{"compound": "bond scission in MoOBr2* yielding MoOBr* + Br* on hexagonal MoSi2(10-11) terminated by Si atoms", "method": "harmonic transition-state theory on RPBE//rev-vdW-DF2", "remark": "the surface itself rearranges", "log₁₀(k_−1/s⁻¹), reverse step, per site with θ = 1 for each reacting adsorbate, T = 300 °C": 6.7}
{"compound": "the reaction Mo(CH2CHCCH2)* → Mo* + CH2CHCCH2* on Mo(110)", "method": "harmonic transition-state theory on RPBE//rev-vdW-DF2", "log₁₀(k_−1/s⁻¹), reverse step, per site with θ = 1 for each reacting adsorbate, T = 300 °C": 6.8}
{"compound": "formation of CHCHCCHCHC* and an adsorbed hydrogen atom from CHCHCHCHCHC* on silicon-terminated C49-type TiSi2(021) (Miller indices for a < c < b)", "method": "harmonic transition-state theory on rev-vdW-DF2", "remark": "this method missed its lab check on barriers; the surface itself rearranges; the barrier may be far too high, as the path may not begin at the reactant's lowest pose", "log₁₀(k_−1/s⁻¹), reverse step, per site with θ = 1 for each reacting adsorbate, T = 300 °C": 2.3}
{"compound": "C2H6(a) → C2H5(a) + H(a) on CoSi(100)-Co/Si", "method": "harmonic transition-state theory on RPBE//rev-vdW-DF2", "log₁₀(k_−1/s⁻¹), reverse step, per site with θ = 1 for each reacting adsorbate, T = 300 °C": 9.5, "common logarithm of the reaction probability per molecule striking the surface from the gas at 300 °C": -10.7}
{"compound": "elementary step WBr5(ads) + H(ads) → WBr4(ads) + HBr(ads) on tetragonal WSi2(112) with Si termination", "method": "harmonic transition-state theory on r2SCAN+rVV10//rev-vdW-DF2", "remark": "the same calculation in rev-vdW-DF2 missed its lab check on barriers; the surface itself rearranges", "log₁₀(k_−1/s⁻¹), reverse step, per site with θ = 1 for each reacting adsorbate, T = 300 °C": 7.1}
{"compound": "HF* → F* + H* on F-precovered Ru(0001) (9.8 F atoms/nm²)", "system": "1.02 nm² surface supercell", "method": "harmonic transition-state theory on r2SCAN+rVV10//rev-vdW-DF2", "remark": "the same calculation in rev-vdW-DF2 missed its lab check on clean surfaces' barriers; the barrier may be too high, as the path starts above the reactants' lowest state; the layer rearranges into a higher form than its reference, and a lower one may exist", "log₁₀(k_−1/s⁻¹), reverse step, per site with θ = 1 for each reacting adsorbate, T = 300 °C": 2.1, "log10 of the probability of reaction per impinging gas molecule at 300 °C, provided the layer does not block it": -8.9}
{"compound": "elementary step CH3OH* → CH2OH* + H* on CO-covered Rh(111) with 9.9 preadsorbed CO per nm²", "system": "1.01 nm² surface supercell", "method": "harmonic transition-state theory on RPBE//rev-vdW-DF2", "remark": "the barrier may be too high, as the path starts above the reactants' lowest state", "log₁₀(k_−1/s⁻¹), reverse step, per site with θ = 1 for each reacting adsorbate, T = 300 °C": 12.3}
{"compound": "the reaction Mo(NH2)(HF)F3* → Mo(NH2)F3* + HF* on Mo/N-terminated β-Mo2N(001)", "method": "harmonic transition-state theory on r2SCAN+rVV10//rev-vdW-DF2", "remark": "the same calculation in rev-vdW-DF2 missed its lab check on barriers; may include the slab's own magnetism; a lower minimum than the products' lies just after the saddle", "log₁₀(k_−1/s⁻¹), reverse step, per site with θ = 1 for each reacting adsorbate, T = 300 °C": 9.9}
{"compound": "the reaction CNH2* → NH2* + C* on Ni/Si-terminated NiSi(111)", "method": "harmonic transition-state theory on r2SCAN+rVV10//rev-vdW-DF2", "remark": "the same calculation in rev-vdW-DF2 missed its lab check on barriers; the surface itself rearranges", "log₁₀(k_−1/s⁻¹), reverse step, per site with θ = 1 for each reacting adsorbate, T = 300 °C": -1.2}
{"compound": "the reaction NH2* + O* → NH* + OH* on Ni-terminated δ-Ni2Si(100) (axes b < a < c)", "method": "harmonic transition-state theory on r2SCAN+rVV10//rev-vdW-DF2", "remark": "the same calculation in rev-vdW-DF2 missed its lab check on barriers", "log₁₀(k_−1/s⁻¹), reverse step, per site with θ = 1 for each reacting adsorbate, T = 300 °C": 10.9}
{"compound": "SiBrCl3(ads) → SiBrCl2(ads) + Cl(ads) on Si-terminated NbSi2(10-12)", "method": "harmonic transition-state theory on RPBE//rev-vdW-DF2", "log₁₀(k_−1/s⁻¹), reverse step, per site with θ = 1 for each reacting adsorbate, T = 300 °C": -0.2, "common logarithm of the reaction probability per molecule striking the surface from the gas at 300 °C": -12.9}
{"compound": "detachment of acac from SiH3 in SiH3OC(CH3)(CHC(CH3)(O))* on Ni(111), with both fragments remaining adsorbed", "system": "acac: acetylacetonate", "method": "harmonic transition-state theory on RPBE//rev-vdW-DF2", "remark": "the path may rise further; it probably has a faster way to split; only an estimate, as no saddle converged", "log₁₀(k_−1/s⁻¹), reverse step, per site with θ = 1 for each reacting adsorbate, T = 300 °C": 5.0, "common logarithm of the reaction probability per molecule striking the surface from the gas at 300 °C": -11.7}
{"compound": "reaction Ir(C2H4)2(Cp)* → Ir(cyclo[CCHCHCHCH])(C2H4)2* + H* on Ir(111)", "method": "harmonic transition-state theory on RPBE//rev-vdW-DF2", "remark": "the barrier may be too low, as DFT didn't follow the whole path; no saddle, as the path falls straight to the products", "log₁₀(k_−1/s⁻¹), reverse step, per site with θ = 1 for each reacting adsorbate, T = 300 °C": -3.5, "common logarithm of the reaction probability per molecule striking the surface from the gas at 300 °C": -10.8}
{"compound": "the reaction TaCp(CO)4* → Ta(cyclo[CCHCHCHCH])(CO)4* + H* on Al-terminated Al3Ta(110)", "method": "harmonic transition-state theory on RPBE//rev-vdW-DF2", "log₁₀(k_−1/s⁻¹), reverse step, per site with θ = 1 for each reacting adsorbate, T = 300 °C": 4.0, "common logarithm of the reaction probability per molecule striking the surface from the gas at 300 °C": -22.2}
{"compound": "reaction Al(Me-amd)* → Al* + Me-amd* on Al-terminated θ-CuAl2(001) precovered with 8.2 N per nm²", "system": "1.46 nm² cell, Me-amd: N,N'-dimethylacetamidinate", "method": "harmonic transition-state theory on RPBE//rev-vdW-DF2", "remark": "the surface itself rearranges; the layer rearranges into a higher form than its reference, and a lower one may exist; an adsorbed atom has sunk below the surface; the saddle has no imaginary mode on a rigid slab; the search may have missed a lower arrangement of the layer; may include a further rebuilding of the surface; the barrier may be too low, as DFT didn't follow the whole path; DFT didn't follow the whole path", "log₁₀(k_−1/s⁻¹), reverse step, per site with θ = 1 for each reacting adsorbate, T = 300 °C": 1.4}
{"compound": "the reaction AlH(acac)* → AlH* + acac* on Al/Ir-terminated IrAl(110)", "system": "acac: acetylacetonate", "method": "harmonic transition-state theory on rev-vdW-DF2", "remark": "this method missed its lab check on barriers; the saddle has no imaginary mode on a rigid slab; the surface itself rearranges; the barrier may be far too high, as the path may not begin at the reactant's lowest pose", "log₁₀(k_−1/s⁻¹), reverse step, per site with θ = 1 for each reacting adsorbate, T = 300 °C": 7.7}
{"compound": "dissociation of adsorbed Si2H6 into adsorbed SiH3SiH2 and adsorbed H on the Ru/Si-terminated (110) surface of CsCl-type RuSi", "method": "harmonic transition-state theory on r2SCAN+rVV10//rev-vdW-DF2", "remark": "the same calculation in rev-vdW-DF2 missed its lab check on barriers; a bond is so stretched that an adsorbate may be little more than its pieces; it probably has a faster way to split", "log₁₀(k_−1/s⁻¹), reverse step, per site with θ = 1 for each reacting adsorbate, T = 300 °C": 10.3}
{"compound": "bond scission of adsorbed AlH3I that gives AlH2I* and H* on copper (111)", "method": "harmonic transition-state theory on rev-vdW-DF2", "remark": "this method missed its lab check on barriers; the path may not begin at the reactant's pose; the saddle is mainly another motion than the bond's breaking", "log₁₀(k_−1/s⁻¹), reverse step, per site with θ = 1 for each reacting adsorbate, T = 300 °C": 10.5}
{"compound": "the reaction Ta(HBr)(NH2)Br2* → Ta(NH2)Br2* + HBr* on N-terminated ε-TaN(10-11)", "method": "harmonic transition-state theory on optB88-vdW//rev-vdW-DF2", "remark": "the same calculation in rev-vdW-DF2 missed its lab check on barriers; only an estimate, as no saddle converged", "log₁₀(k_−1/s⁻¹), reverse step, per site with θ = 1 for each reacting adsorbate, T = 300 °C": 7.7}
{"compound": "bond scission of adsorbed AlCl3 that gives AlCl2* and Cl* on tungsten (110)", "method": "harmonic transition-state theory on RPBE//rev-vdW-DF2", "remark": "a pose with a barely broken bond is lower; it probably has a faster way to split", "log₁₀(k_−1/s⁻¹), reverse step, per site with θ = 1 for each reacting adsorbate, T = 300 °C": 11.9}
{"compound": "CH3NC(CH3)N(ads) → CH3NC(CH2)N(ads) + H(ads) on Al-terminated RuAl(100)", "method": "harmonic transition-state theory on r2SCAN+rVV10//rev-vdW-DF2", "remark": "the same calculation in rev-vdW-DF2 missed its lab check on barriers", "log₁₀(k_−1/s⁻¹), reverse step, per site with θ = 1 for each reacting adsorbate, T = 300 °C": 2.6}
{"compound": "MoF4(ads) → MoF3(ads) + F(ads) on Si-terminated Mo3Si(110)", "method": "harmonic transition-state theory on r2SCAN+rVV10//rev-vdW-DF2", "remark": "the same calculation in rev-vdW-DF2 missed its lab check on barriers", "log₁₀(k_−1/s⁻¹), reverse step, per site with θ = 1 for each reacting adsorbate, T = 300 °C": 7.3}
{"compound": "conversion of adsorbed Ni(tmeda)Cl2 and adsorbed AlCl3 to adsorbed Ni(tmeda)Cl and adsorbed AlCl4 on the Al/Ni termination of NiAl(110)", "system": "tmeda: tetramethylethylenediamine", "method": "harmonic transition-state theory on RPBE//rev-vdW-DF2", "remark": "the path may rise further; only an estimate, as no saddle converged; further bonds break past the saddle", "log₁₀(k_−1/s⁻¹), reverse step, per site with θ = 1 for each reacting adsorbate, T = 300 °C": 1.5}
{"compound": "the reaction SiClI2* → SiI2* + Cl* on Co/Si-terminated CoSi2(110)", "method": "harmonic transition-state theory on optB88-vdW//rev-vdW-DF2", "remark": "the same calculation in rev-vdW-DF2 missed its lab check on barriers; an adsorbate has partly split", "log₁₀(k_−1/s⁻¹), reverse step, per site with θ = 1 for each reacting adsorbate, T = 300 °C": 9.9}